monoclinic InB3O6 [C2] was studied in TASK, where its calculated excess of the least direct gap over the band gap in TASK equals 0.25 eV.

tetragonal Ag2GaBS4 [I-4] was studied in TASK, where its calculated excess of the least direct gap over the band gap in TASK equals 0.14 eV.

orthorhombic KTiTaO5 [Pnma] was studied in TASK, where its calculated excess of the least direct gap over the band gap in TASK equals 0.06 eV.

Ag2Se [Pnma] was studied in TASK, where its calculated excess of the least direct gap over the band gap in TASK equals 0.06 eV.

ScGa3N4 [Cm] was studied in TASK, where its calculated excess of the least direct gap over the band gap in TASK equals 0.09 eV.

Within TASK, BaTi4O9 [Pmmn] is found to have a calculated excess of the least direct gap over the band gap in TASK of 0.23 eV.

monoclinic BaSr2Sn3O9 [C2] was studied in TASK, where its calculated excess of the least direct gap over the band gap in TASK equals 0.05 eV.

Within TASK, YSc5N6 [C2/m] is found to have a calculated excess of the least direct gap over the band gap in TASK of 0.80 eV.

Within TASK, tetragonal Ca4OF6 [P42/nmc] is found to have a calculated excess of the least direct gap over the band gap in TASK of 0.00 eV.

ilmenite-type zinc metastannate was studied in TASK, where its calculated excess of the least direct gap over the band gap in TASK equals 0.06 eV.

Within TASK, monoclinic Ag2CdSiSeS3 [Cm] is found to have a calculated excess of the least direct gap over the band gap in TASK of 0.15 eV.

LiNbO3-type magnesium metastannate was studied in TASK, where its calculated excess of the least direct gap over the band gap in TASK equals 0.13 eV.

tetragonal Ag2MgSiSe4 [I-42m] was studied in TASK, where its calculated excess of the least direct gap over the band gap in TASK equals 0.04 eV.

Within TASK, ilmenite CdSnO3 [R-3] is found to have a calculated excess of the least direct gap over the band gap in TASK of 0.09 eV.

hexagonal BaGeTeO6 [P-6c2] was studied in TASK, where its calculated excess of the least direct gap over the band gap in TASK equals 0.29 eV.

Within TASK, trigonal LaGeSbO6 [P312] is found to have a calculated excess of the least direct gap over the band gap in TASK of 0.23 eV.

pectolite (NaCa2Si3O8(OH)) was studied in TASK, where its calculated excess of the least direct gap over the band gap in TASK equals 0.02 eV.

Within TASK, orthorhombic lithium gallate (LiGaO2) [Pna21] is found to have a calculated excess of the least direct gap over the band gap in TASK of 0.00 eV.

Within TASK, LiNbO3-type magnesium titanate is found to have a calculated excess of the least direct gap over the band gap in TASK of 0.16 eV.

ilmenite-type calcium stannate was studied in TASK, where its calculated excess of the least direct gap over the band gap in TASK equals 0.31 eV.

rhombohedral ZnGaPS [R3m] was studied in TASK, where its calculated excess of the least direct gap over the band gap in TASK equals 0.43 eV.

monoclinic ZnBeGe2N4 [Pc] was studied in TASK, where its calculated excess of the least direct gap over the band gap in TASK equals 0.00 eV.

monoclinic Li2HfMoO6 [Pc] was studied in TASK, where its calculated excess of the least direct gap over the band gap in TASK equals 0.12 eV.

Within TASK, clinopyroxene magnesium metagermanate [C2/c] is found to have a calculated excess of the least direct gap over the band gap in TASK of 0.14 eV.